Simulation summary

Task: estimate the a model fitted to full electron-phonon transport (PBEsol, on bands fitted to HSE06's, with spin-orbit coupling) result for In3AlP4 [P-43m].
Answer: peak directionally averaged thermoelectric power factor for holes, predicted by a model fit to full matrix elements 21 μW/(cm K²)